We ran HISS on Nb-site Mo in trigonal HfNb2C3 (P-3m1) (1-in-8 replacement) and found that its electronic DOS in a window of about ±0.4 eV centered on the Fermi energy is 0.186 states/eV per atom.
When Co-site As in C15 NbCo2 (1-in-16 replacement) is calculated with r2SCAN-L, the electronic DOS in a window of about ±0.4 eV centered on the Fermi energy is 1.426 states/eV per atom.